Computed values

amorphous In-Zn oxide (In:Zn = 5:1), O atom (neighbours Zn at 1.89 Å (which has 4 O), In at 2.07 Å (5 O), In at 2.14 Å (5 O), In at 2.34 Å (4 O); 2.79 Å from the defect) at an O vacancy (charge 0; the missing O was bonded to 3 In; nearest metals In at 1.5 Å, In at 1.9 Å, In at 2.7 Å, In at 2.8 Å and Zn at 2.9 Å) / r2SCAN (remark: such values missed their lab check; a learned potential made the glass) / ¹⁷O quadrupole coupling constant (C_Q): 3.43 MHz / quadrupolar asymmetry parameter ηQ: 0.33
amorphous InGaZnO_x (In/Ga/Zn molar ratio 5/1/3), O atom (bonded to 1 In and 2 Zn; to 2 In and 2 Zn without the defect; 2.46 Å from the defect) at an O vacancy with one H 2.4 Å away (charge -1; as H on metal; the missing O was bonded to 2 In, 1 Ga and 1 Zn; the metals nearest to the vacant site are In at 1.5 Å, In at 1.8 Å, Zn at 2.6 Å, Ga at 2.9 Å and Zn at 3.7 Å) / HSE06 on r²SCAN geometries (remark: such values missed their lab check; a learned potential made the glass; it may ionize in a larger cell; metals trap two of the electrons, and in HSE06 such forms are almost never as stable as charge +1) / ¹⁷O quadrupole coupling constant (C_Q): 3.52 MHz
amorphous InGaZnO_x (In/Ga/Zn molar ratio 1/4/1), O atom (bonded to 2 In, 1 Ga and 1 Zn; 3.79 Å from the defect) at an O vacancy (charge 0; the missing O was bonded to 2 Ga; nearest metals Ga at 1.7 Å, Ga at 1.7 Å, Zn at 2.7 Å, Ga at 2.9 Å and Zn at 3.1 Å) / HSE06 on r²SCAN geometries (remark: such values missed their lab check; a learned potential made the glass) / ¹⁷O quadrupole coupling constant (C_Q): -2.38 MHz
amorphous InGaO_x (In/Ga = 1/5), O atom (bonded to 1 In and 3 Ga; 3.08 Å from the defect) at interstitial H (charge +1; as a hydroxyl; nearest metals Ga at 2.5 Å, In at 2.6 Å, Ga at 2.6 Å, Ga at 2.7 Å and In at 2.8 Å) / HSE06 on r²SCAN geometries (remark: such values missed their lab check; a learned potential made the glass) / ¹⁷O quadrupole coupling constant (C_Q): 3.10 MHz
amorphous InGaZnO_x (In/Ga/Zn molar ratio 10/1/1), O atom (bonded to 3 In; 2.93 Å from the defect) at an O vacancy with one H 2.1 Å away (charge -1; as H on metal; the missing O was bonded to 3 In and 1 Zn; the metals nearest to the vacant site are In at 1.6 Å, In at 1.8 Å, Zn at 2.4 Å, In at 2.8 Å and In at 3.5 Å) / HSE06 on r²SCAN geometries (remark: such values missed their lab check; a learned potential made the glass; it may ionize in a larger cell; metals trap two of the electrons, and in HSE06 such forms are almost never as stable as charge +1; the sign means little, as η is near 1) / ¹⁷O quadrupole coupling constant (C_Q): 3.35 MHz
amorphous InGaZnO_x (In/Ga/Zn molar ratio 3/2/1), O atom (bonded to 2 In and 2 Ga at 1.88 to 2.39 Å), pristine structure from quench run 4 / r²SCAN with semicore states (remark: such values missed their lab check; a learned potential made the glass) / ¹⁷O quadrupole coupling constant (C_Q): -2.39 MHz
amorphous GaZnO_x (Ga/Zn = 2/1), O atom (bonded to 1 Ga and 2 Zn; 3.15 Å from the defect) at an O vacancy holding one H (charge +1; as H on metal; the missing O was bonded to 2 Ga and 1 Zn; nearest metals Ga at 1.7 Å, Zn at 3.0 Å, Ga at 3.0 Å, Ga at 3.2 Å and Ga at 3.5 Å) / LAK on r²SCAN geometries (remark: such values missed their lab check; a learned potential made the glass; includes a lasting rearrangement of the glass) / ¹⁷O quadrupole coupling constant (C_Q): 5.40 MHz
amorphous Ga-Zn oxide (Ga:Zn = 5:1), O atom (bonded to 3 Ga; 3.47 Å from the defect) at interstitial H (charge -1; as a hydroxyl; nearest metals Ga at 2.4 Å, Ga at 2.5 Å, Ga at 2.6 Å, Ga at 2.6 Å and Ga at 2.9 Å) / LAK on r²SCAN geometries (remark: such values missed their lab check; a learned potential made the glass; metals trap two of the electrons; includes a lasting rearrangement of the glass) / ¹⁷O quadrupole coupling constant (C_Q): 5.35 MHz
amorphous GaZnO_x (Ga/Zn = 1/1), O atom (bonded to 2 Ga and 1 Zn; 3.91 Å from the defect) at an O vacancy holding two H (charge +2; as one H on metal and a hydroxyl; the missing O was bonded to 2 Ga and 1 Zn; nearest metals Ga at 1.7 Å, Ga at 1.9 Å, Zn at 2.3 Å, Zn at 2.7 Å and Ga at 3.4 Å) / LAK on r²SCAN geometries (remark: such values missed their lab check; a learned potential made the glass) / ¹⁷O quadrupole coupling constant (C_Q): 4.48 MHz
amorphous-phase Ga2O3, O atom (bonded to 3 Ga; 2.70 Å from the defect) at an O vacancy with one H 2.9 Å away (charge -1; as H on metal; the missing O was bonded to 3 Ga; the metals nearest to the vacant site are Ga at 1.3 Å, Ga at 1.6 Å, Ga at 2.6 Å, Ga at 3.5 Å and Ga at 3.5 Å) / r2SCAN (remark: such values missed their lab check; a learned potential made the glass; metals trap two of the electrons) / ¹⁷O quadrupole coupling constant (C_Q): 5.07 MHz / quadrupolar asymmetry parameter ηQ: 0.42
amorphous-phase InGaZnO4, O atom (bonded to 1 In, 1 Ga and 1 Zn; 3.04 Å from the defect) at interstitial H (charge -1; as H on metal; nearest metals Ga at 1.7 Å, Zn at 1.7 Å, Zn at 2.7 Å, Ga at 3.3 Å and Ga at 3.3 Å) / HSE06 on r²SCAN geometries (remark: such values missed their lab check; a learned potential made the glass; usually not the lowest form at this charge; includes a lasting rearrangement of the glass) / ¹⁷O quadrupole coupling constant (C_Q): 5.41 MHz
amorphous InGaZnO_x (In/Ga/Zn molar ratio 2/3/1), O atom (bonded to 1 In and 2 Ga; 3.29 Å from the defect) at an O vacancy holding two H (charge +2; as one H on metal and a hydroxyl; the missing O was bonded to 1 In and 2 Ga; nearest metals Ga at 1.8 Å, In at 2.2 Å, Ga at 2.5 Å, Ga at 3.4 Å and Ga at 3.8 Å) / HSE06 on r²SCAN geometries (remark: such values missed their lab check; a learned potential made the glass) / ¹⁷O quadrupole coupling constant (C_Q): 5.11 MHz
amorphous InGaZnO_x (In/Ga/Zn molar ratio 3/1/1), O atom (bonded to 1 In, 1 Ga and 1 Zn; 3.38 Å from the defect) at an O vacancy holding one H (charge -1; as H on metal; the missing O was bonded to 2 In and 1 Ga; nearest metals In at 2.0 Å, Ga at 2.2 Å, In at 2.3 Å, In at 3.4 Å and Ga at 3.6 Å) / r2SCAN (remark: such values missed their lab check; a learned potential made the glass; metals trap two of the electrons, and in HSE06 such forms are almost never as stable as charge +1) / ¹⁷O quadrupole coupling constant (C_Q): 5.29 MHz / quadrupolar asymmetry parameter ηQ: 0.76
amorphous InGaO_x (In/Ga = 1/2), O atom (bonded to 1 In and 2 Ga; 2.58 Å from the defect) at interstitial H (charge -1; as H on metal; nearest metals In at 1.9 Å, In at 2.0 Å, Ga at 3.2 Å, Ga at 3.2 Å and In at 3.5 Å) / r2SCAN (remark: such values missed their lab check; a learned potential made the glass; usually not the lowest form at this charge; includes a lasting rearrangement of the glass) / ¹⁷O quadrupole coupling constant (C_Q): 4.84 MHz / quadrupolar asymmetry parameter ηQ: 0.54
amorphous InGaZnO_x (In/Ga/Zn molar ratio 5/1/6), O atom (bonded to 4 Zn; 3.55 Å from the defect) at interstitial H (charge -1; as a hydroxyl; nearest metals Zn at 2.4 Å, Zn at 2.4 Å, Zn at 2.4 Å, Ga at 2.6 Å and In at 2.7 Å) / LAK on r²SCAN geometries (remark: such values missed their lab check; a learned potential made the glass; it may ionize in a larger cell; metals trap two of the electrons, and in HSE06 such forms are almost never as stable as charge +1; includes a lasting rearrangement of the glass) / ¹⁷O quadrupole coupling constant (C_Q): 0.42 MHz
amorphous InZnO_x (In/Zn = 1/1), O atom (bonded to 3 In and 1 Zn; 2.58 Å from the defect) at an O vacancy (charge +2; the missing O was bonded to 2 In and 2 Zn; nearest metals Zn at 2.1 Å, In at 2.3 Å, Zn at 2.5 Å, In at 3.0 Å and In at 3.6 Å) / r2SCAN (remark: such values missed their lab check; a learned potential made the glass; includes a lasting rearrangement of the glass) / ¹⁷O quadrupole coupling constant (C_Q): 1.37 MHz / quadrupolar asymmetry parameter ηQ: 0.85
amorphous InGaO_x (In/Ga = 2/1), O atom (bonded to 4 In at 2.07 to 2.42 Å), pristine structure from quench run 5 / LAK on r²SCAN geometries (remark: such values missed their lab check; a learned potential made the glass) / ¹⁷O quadrupole coupling constant (C_Q): -3.27 MHz
amorphous-phase In2O3, O atom (bonded to 3 In; 3.13 Å from the defect) at interstitial H (charge +1; as a hydroxyl; nearest metals In at 2.4 Å, In at 2.6 Å, In at 2.7 Å, In at 2.9 Å and In at 3.0 Å) / LAK on r²SCAN geometries (remark: such values missed their lab check; a learned potential made the glass) / ¹⁷O quadrupole coupling constant (C_Q): 4.13 MHz
amorphous In-Zn oxide (In:Zn = 1:3), O atom (bonded to 4 Zn; 3.29 Å from the defect) at an O vacancy holding one H (charge +1; as H on metal; the missing O was bonded to 4 Zn; nearest metals Zn at 1.9 Å, Zn at 2.0 Å, Zn at 2.0 Å, Zn at 3.0 Å and Zn at 3.5 Å) / r2SCAN (remark: such values missed their lab check; a learned potential made the glass) / ¹⁷O quadrupole coupling constant (C_Q): 1.38 MHz / quadrupolar asymmetry parameter ηQ: 0.23
amorphous GaZnO_x (Ga/Zn = 1/2), O atom (of a hydroxyl; neighbours Ga at 1.94 Å (which has 3 O), Ga at 1.99 Å (5 O); H at 0.974 Å; 0.97 Å from the defect) at interstitial H (charge -1; as a hydroxyl; nearest metals Ga at 2.3 Å, Ga at 2.5 Å, Ga at 2.5 Å, Zn at 3.0 Å and Zn at 3.5 Å) / LAK on r²SCAN geometries (remark: such values missed their lab check; a learned potential made the glass; metals trap two of the electrons, and in HSE06 such forms are almost never as stable as charge +1) / ¹⁷O quadrupole coupling constant (C_Q): 6.62 MHz / quadrupolar asymmetry parameter ηQ: 0.89
amorphous InZnO_x (In/Zn = 2/1), O atom (bonded to 4 In; 3.43 Å from the defect) at interstitial H (charge +1; as a hydroxyl; nearest metals Zn at 2.3 Å, In at 2.6 Å, In at 2.7 Å, In at 2.8 Å and In at 3.0 Å) / LAK on r²SCAN geometries (remark: such values missed their lab check; a learned potential made the glass; the sign means little, as η is near 1) / ¹⁷O quadrupole coupling constant (C_Q): -1.00 MHz
amorphous InGaZnO_x (In/Ga/Zn molar ratio 1/3/2), O atom (bonded to 2 Ga and 1 Zn at 1.83 to 2.03 Å), pristine structure from quench run 6 / LAK on r²SCAN geometries (remark: such values missed their lab check; a learned potential made the glass) / ¹⁷O quadrupole coupling constant (C_Q): 5.05 MHz
amorphous InGaO_x (In/Ga = 1/1), O atom (bonded to 2 In and 1 Ga at 1.81 to 2.10 Å), pristine structure from quench run 7 / LAK on r²SCAN geometries (remark: such values missed their lab check; a learned potential made the glass) / ¹⁷O quadrupole coupling constant (C_Q): 4.57 MHz
amorphous InGaZnO_x (In/Ga/Zn molar ratio 2/1/2), O atom (bonded to 1 In, 1 Ga and 1 Zn at 1.85 to 2.06 Å), pristine structure from quench run 5 / LAK on r²SCAN geometries (remark: such values missed their lab check; a learned potential made the glass) / ¹⁷O quadrupole coupling constant (C_Q): 3.65 MHz